DFT results

Within PBEsol ΔSCF on r2SCAN+rVV10 geometries, a surface Zn atom (bonded to 4 O; 1.4 Å below the adsorbate-free surface's top heavy atom) beside intact adsorbed SiMe3(NMe2) on (0001)-oriented wurtzite-phase ZnO, surface-hydroxylated to 5.6 bridging OH groups/nm² (θ = 0.92 nm⁻²) (remark: its lab check passed, but had no case like this; the slab has an unscreened polarization field; the slab's own field lowers the top's lines by roughly 0.2 eV against the substrate's; a bond of the surface opens) is found to have a core-level Zn 2p3/2 binding-energy shift (relative to the substrate's own line) of 0.53 eV.